r2SCAN+rVV10 predicts that downeyite (selenious anhydride) has a chain binding energy of 356 meV/Å and an E_bind of chains excluding the dispersion term E_disp of 267 meV/Å.